r²SCAN on HSE06 geometries gives the H–Al complex (Hᵢ–Al_Si) in low quartz (SiO₂) (charge -1, spin 1/2, about C1 symmetry, nucleus: O with 2 Si at 1.61 to 1.62 Å, 2.45 Å from the atom with the most spin) (remark: this charge is never the stable one; in a test radical the isotropic part was over 25% off the all-electron value) an isotropic ¹⁷O hyperfine constant A_iso of -14.3 MHz and an anisotropic part b of the ¹⁷O hyperfine interaction (A∥ = a_iso + 2b) of -3.94 MHz. PBEsol on HSE06 geometries gives Al substituting for Hf (AlHf) in Hf1 O2 [No. 29] (charge +1, spin 1, about C1 symmetry, nucleus: O with 1 Al at 1.95 Å and 2 Hf at 2.05 to 2.20 Å, 2.42 Å from the atom with the most spin) (remark: a lower, rearranged state exists; the electron may be partly the host's own) an isotropic ¹⁷O hyperfine constant A_iso of -10.9 MHz, an anisotropic part b of the ¹⁷O hyperfine interaction (A∥ = a_iso + 2b) of -14.0 MHz, a C_Q(¹⁷O) of -1.94 MHz and a net unpaired spin inside the atomic Voronoi polyhedron of 0.228 electrons. HSE06 gives a vacant Al site (VAl) in theta-Al₂O₃ (charge +2, spin 3/2, on the Al site with 4 O at a mean 1.77 Å, about C1 symmetry, nucleus: O with 3 Al at 1.76 to 1.84 Å, 7.68 Å from the atom with the most spin) (remark: a lower, rearranged state exists; the state is in doubt; the ground state is unsure) an isotropic ¹⁷O hyperfine constant A_iso of -2.45 MHz, an anisotropic part b of the ¹⁷O hyperfine interaction (A∥ = a_iso + 2b) of -1.71 MHz, a C_Q(¹⁷O) of 4.03 MHz, a quadrupolar asymmetry parameter η_Q of 0.24, a net unpaired spin inside the atomic Voronoi polyhedron of 0.026 electrons and a s-orbital spin population in the atom's PAW sphere of 0.001 electrons.